First-principles data

Formula; System; Functional; Remark; Shortest O-Ta bond length between adsorbate and surface [Å]
MeCHO adsorbed on bare θ-TaN(0001), ending in Ta; coverage 1.12 per nm², intact; vdW-DF2; the surface is metastable, as it has a lower form; 2.15
O* on clean Ta(110); coverage 0.81 per nm²; vdW-DF2; -; 2.08